formula  space group  expt.  method  result
Nb2CGa MAX phase  P63/mmc  -  BLYP  DOS within ~0.2 eV of EF 0.480 states/eV per atom
HfTa2C3  P-3m1, no. 164  -  PET-OMat-S (machine-learned potential)  atomic volume 11.6 Å³ per atom
In2AlAsSb2  I-4m2, no. 119  -  DFT (r2SCAN)  atomic volume 31.0 Å³ per atom
TlSe-type thallium indium diselenide  -  band gap = 1.1 eV  hybrid DFT (HSE06)  calculated energy gap 1.24 eV